According to r2SCAN, monoclinic Ru(TeO3)2 [P2_1/c] has an electron density of states mass of 10 m_e, an effective density of conduction states at 300 K of 8.2e+20 per cm³, a distance to the next conduction band of its spin of 0.00 eV, a hole mass of 6.6 m_e, a hole density of states mass of 7.4 m_e and an effective density of valence states at 300 K of 5e+20 per cm³.